DFT results

According to HSE03, the (001) surface of YSc2Te4 [C2/m] (12.8 Å film) has a calculated energy gap of 0.00 eV.
According to HSE06, a (100)-oriented surface of orthorhombic WVO$_4$ [Pmn2$_1$] (thickness t = 7.0 Å) has a magnetization M of 0.37 Bohr magnetons per atom.
According to r2SCAN+rVV10, tetragonal Y$_2$Ni$_4$CuAs$_3$ [P-4m2] has a N(E) within ~0.4 eV of E$_F$ of 0.536 states/eV per atom.
At the PET-OMat-S (machine-learned potential) level, phosphorus incorporated on the selenium sublattice (P$_{Se}$) (site 2 of 5) in rhombohedral Zn$_7$Se$_5$Te$_2$ [R3m] (substituted fraction x = 1/15) shows an energy of substitution of 1.27 eV.
At the PET-OMAD-S (machine-learned potential) level, a neutral Si-on-Te antisite in a sheet of Si2Te (24-atom cell, Si-rich) shows a formation energy E$_f$ of 1.32 eV.
According to PBEsol, a (10-11)-oriented surface of rhombohedral Ti$_6$WO$_{12}$ [R-3] (thickness t = 11.3 Å) has a surface energy σ of 0.73 J/m^2.
According to PBEsol, a (110) film of V$_4$WRu (≈8-Å-thick layer) has an a-axis length of 4.216 Å, a lattice constant b of 9.016 Å, a ⟨d$_{NN}$⟩ of 2.510 Å and a vertical height h between the lowest and highest atoms of 6.355 Å.
According to rev-vdW-DF2, a sheet of monoclinic NbWS$_4$ [Cm] (number of layers: 2) has a N(E) within ~0.2 eV of E$_F$ of 0.485 states/eV per atom.
At the MACE-MPA-0 (machine-learned potential) level, orthorhombic Nb$_2$WSiGe [Pmc2$_1$] shows a volume of 15.6 A^3/atom.
According to HSE06, triclinic HfZrMoO$_6$ [P1] has a magnetization M of 0.22 Bohr magnetons per atom.
At the r2SCAN+D3(BJ) level, a sheet of orthorhombic AgPbI$_3$ [Cmc2$_1$] (thickness 1 layer) (remark: doubtful: the result may have an error that comes from the set-up or the analysis) shows a directional harmonic mean hole mass ⟨1/m$_h$*⟩⁻¹ of 1.030 m₀.
According to PBEsol, a neutral arsenic vacancy (V$_{As}$) (next to 1 Ga and 3 In) in trigonal InGa$_3$N$_2$As$_2$ [P3m1] (32-atom host supercell) (remark: doubtful) has a net magnetic moment of the simulation cell (spin only) of 0.333 μB and a maximum site-projected spin moment of 0.063 μB.
At the r2SCAN+rVV10 level, a neutral cobalt vacancy (V$_{Co}$) in tetragonal Ti$_2$WCo [P4/mmm] (32-atom host supercell) (remark: doubtful) shows a net magnetic moment of the simulation cell (spin only) of 1.372 μB.
At the GAM level, neutral niobium on the germanium site (Nb$_{Ge}$) in tetragonal NbGeAs [P4/nmm] (24-atom host supercell) shows a N(E) within ~0.4 eV of E$_F$ of 0.400 states/eV per atom.
At the HSE06 level, lead incorporated on the tantalum sublattice (Pb$_{Ta}$) in monoclinic ScTa$_2$Fe$_9$ [C2/m] (substituted fraction x = 1/6) shows a N(E) within ~0.4 eV of E$_F$ of 0.458 states/eV per atom, a spin polarisation near the Fermi level of -16.09 %, a net magnetic moment of the simulation cell (spin only) of 64.72 μB and a maximum site-projected spin moment of 3.019 μB.
At the r2SCAN level, zinc incorporated on the gallium sublattice (Zn$_{Ga}$) (site 2 of 3) in orthorhombic Ga$_5$AlSb$_6$ [Pmm2] (substituted fraction x = 1/10) shows an a-axis length of 4.334 Å, a lattice constant b of 13.05 Å, a lattice parameter c of 6.107 Å, an average of the 4 shortest interatomic distances from the doping site of 2.618 Å and a relative variation of the volume per atom of -0.441 %.
At the PBEsol level, a (001)-oriented surface of triclinic Au$_2$GeBi$_2$ [P-1] (thickness t = 9.0 Å) shows a surface energy σ of 0.61 J/m^2.
According to MN15, Mg3SSe2SnTe [Cm, monoclinic] has a median optical transition energy E$_{med}$ of 6.227 eV.
According to HSEsol, a (110)-oriented surface of tetragonal Y$_5$Ag [P4/mmm] (thickness t = 10.0 Å) (remark: doubtful: it includes the strain energy of another functional's geometry) has a surface energy σ of 0.98 J/m^2.
According to PBEsol, tetragonal Cs$_4$Rb$_4$TeSe$_3$ [I4mm] has a transverse elastic wave velocity in the polycrystal of 1.260 km/s and a Debye temperature derived from elastic moduli of 116.7 K.
At the PET-MAD-S 1.6 (machine-learned potential) level, monoclinic Cs$_3$K$_3$H$_4$F$_2$ [C2] shows an ω$_{max}$(Γ) of the simulation cell of 750.8 cm⁻¹.
At the rMS-RPBEl level, neutral hydrogen at an interstitial site (H$_{i}$) in tetragonal Ba$_2$Pt$_3$PdZn$_4$ [P-4m2] (30-atom host supercell) shows a N(E) within ~0.4 eV of E$_F$ of 0.344 states/eV per atom.
At the AM05 level, cubic TaW$_2$Mo [Fm-3m] shows a N(E) within ~0.2 eV of E$_F$ of 0.406 states/eV per atom and an avg. Fermi velocity v$_F$ of 8.030 10⁵ m/s.
At the r2SCAN level, scandium incorporated on the titanium sublattice (Sc$_{Ti}$) (11-fold site) in orthorhombic Ti$_2$Si$_3$ [Fmmm] (substituted fraction x = 1/12) shows a N(E) within ~0.4 eV of E$_F$ of 0.344 states/eV per atom.
At the MS0 level, a neutral Al vacancy (8-fold site) in Rh2NiAl3 [P4/mmm] (24-atom cell, from the pure elements) (remark: doubtful: it includes the strain energy of another functional's geometry) shows a formation energy E$_f$ of 2.91 eV.
At the PBEsol level, tantalum incorporated on the strontium sublattice (Ta$_{Sr}$) in cubic SrSiO$_3$ [Pm-3m] (substituted fraction x = 1/7) (remark: doubtful: the moment doesn't fit the electron count, so bands are partly filled on this k-mesh) shows a net magnetic moment of the simulation cell (spin only) of 1.813 μB and a maximum site-projected spin moment of 1.174 μB.
At the r2SCAN level, a neutral cobalt vacancy (V$_{Co}$) in rhombohedral Ru$_2$RhCoAl$_4$ [R-3m] (32-atom host supercell) shows a N(E) within ~0.4 eV of E$_F$ of 0.384 states/eV per atom.
According to PBEsol+D3(BJ), MgB2S4 [I4/m] has an electron effective mass m* of 0.68 m₀.
At the r2SCAN+D3(BJ) level, Sb substituting for Ti in NiAs-type TiSe [P63/mmc] (1 in 18) (remark: doubtful: it includes the strain energy of another functional's geometry) shows an energy of substitution of 4.36 eV.
According to HISS, a (11-20)-oriented surface of rhombohedral NiAgCu$_2$ [R3m] (thickness t = 7.9 Å) has a calculated energy gap of 0.00 eV.
According to revTPSS, the (11-20) surface of Mg2SeTe [R3m] (6.6 Å film) has an E$_{vac}$ − E$_{CBM}$ of 3.19 eV.
At the HSE06 level, a (010)-oriented surface of rhombohedral CsPbAs [R3m] (thickness t = 15.3 Å) shows a ⟨d$_{NN}$⟩ of 3.019 Å, a separation of the film's two opposite outermost atomic planes of 14.58 Å and a shortest interatomic distance of 2.615 Å.